Computed values

low-density a-InGaZnO4 containing one V_O, ρ = 5.53 g cm⁻³, independent structural model 1 with 168 atoms; HSE06 (relaxed in HSE06) + transition-state theory with r2SCAN prefactors (remark: a learned potential made the glass; not checked against measurements); log10 of the defect diffusion coefficient in cm²/s for charge state +2 at 100 °C -21.3; log10 of the defect diffusion coefficient in cm²/s for charge state +2 at 200 °C -17.1; log10 of the defect diffusion coefficient in cm²/s for charge state +2 at 300 °C -14.4; log10 of the defect diffusion coefficient in cm²/s for charge state +2 at 400 °C -12.5
bare Ru(0001), reaction Hf(NEtMe)4 → C12H31HfN4* + H* (by C-H scission; Hf(NEtMe)4 = tetrakis(ethylmethylamido)hafnium) at a full inhibitor layer of 3-hexyne (bound by hexyne → C6H9* + ½ H2; 3.2 per nm²), 1.57 nm² cell, gas at 10 Pa; transition-state theory on r2SCAN+rVV10 (remark: not checked against measurements; with estimated vibrations); activation energy of the reaction from the adsorbed state, from the local Arrhenius slope at 250 °C 1.76 eV; log10(A / s⁻¹) for the reaction from the adsorbed state at 250 °C 9.7; log10 of the rate constant from the adsorbed state in s⁻¹ at 250 °C -7.2; log10(k_−1/s⁻¹) for the reverse step at 250 °C 6.3; log10 γ (γ = reaction probability per collision) at 250 °C -20.6